{"formula": "pristine ruthenium (0001) substrate", "case": "Cl atom (in ClGe; bonded to Ge) of reacted GeCl4 (split into ClGe (on Ru) and 3 × Cl (on Ru)), adsorbate coverage of 0.99 per nm²", "xc": "r²SCAN ΔSCF on r²SCAN+rVV10 geometries", "remark": "its lab check passed, but had no case like this; other products may be lower; a charge-transfer final state, so the main line may lie higher", "Cl 2p3/2 XPS peak position on a Fermi-referenced binding-energy scale calibrated with one measured line [eV]": 198.23}
{"formula": "bare (0001) face of beta-Si3N4", "case": "Cl atom (bonded to Si of the surface) of reacted SiCl4 (split into Cl3Si (on N and Si) and Cl (on Si)), adsorbate coverage of 0.67 per nm²", "xc": "HSE06 ΔSCF on r²SCAN+rVV10 geometries", "remark": "its lab check passed, but had no case like this; the surface is metastable, as it has a lower form; other products may be lower", "chlorine 2p3/2 ionisation energy referred to the adsorbate-free surface's vacuum level after calibration against a single measured line [eV]": 204.94}
{"formula": "clean C54-TiSi2(001) slab", "case": "Cl atom (in Cl4Ta; bonded to Ta) of reacted TaCl5 (split into Cl4Ta (on Si and Ti) and Cl (on Ti)), adsorbate coverage of 0.64 per nm²", "xc": "PBEsol ΔSCF on r²SCAN+rVV10 geometries", "remark": "its lab check passed, but had no case like this; the thin slab distorts; the surface is metastable, as it has a lower form; other products may be lower", "Cl 2p3/2 XPS peak position on a Fermi-referenced binding-energy scale calibrated with one measured line [eV]": 198.84}
{"formula": "bare Si(100) in the p(2×2) buckled-dimer reconstruction", "case": "Cl atom (bonded to Si of the surface) of reacted SiMeCl3 (split into CH3Cl2Si (on Si) and Cl (on Si)), adsorbate coverage of 0.85 per nm²", "xc": "r²SCAN ΔSCF on r²SCAN+rVV10 geometries", "remark": "its lab check passed, but had no case like this; other products may be lower", "chlorine 2p3/2 ionisation energy referred to the adsorbate-free surface's vacuum level after calibration against a single measured line [eV]": 204.09}